DFT results

When cubic double perovskite OsBa2NaO6 is calculated with r2SCAN meta-GGA, the K/G is 1.91, the longitudinal sound velocity is 4.84 km s⁻¹, the shear wave velocity is 2.69 km s⁻¹, the Debye-averaged speed of sound is 2.99 km s⁻¹, the Debye temperature θD is 368 K and the lower limit of lattice thermal conductivity is 0.97 W/m-K. We ran r2SCAN meta-GGA on Pd5Y4Sr (P4/mmm) (remark: metallic, and in good metals electrons carry most of the heat) and found that its K/G is 2.68, its longitudinal sound velocity is 4.05 km s⁻¹, its shear wave velocity is 2.02 km s⁻¹, its Debye-averaged speed of sound is 2.27 km s⁻¹, its Debye temperature θD is 240 K and its lower limit of lattice thermal conductivity is 0.57 W/m-K. We ran r2SCAN meta-GGA on rock-salt PrO (remark: metallic, and in good metals electrons carry most of the heat) and found that its K/G is 1.97, its longitudinal sound velocity is 5.52 km s⁻¹, its shear wave velocity is 3.04 km s⁻¹, its Debye-averaged speed of sound is 3.38 km s⁻¹, its Debye temperature θD is 396 K and its lower limit of lattice thermal conductivity is 1.0 W/m-K. When NaSeH (R3m) is calculated with r2SCAN meta-GGA, the K/G is 2.52, the longitudinal sound velocity is 3.22 km s⁻¹, the shear wave velocity is 1.64 km s⁻¹, the Debye-averaged speed of sound is 1.84 km s⁻¹, the Debye temperature θD is 204 K and the lower limit of lattice thermal conductivity is 0.50 W/m-K.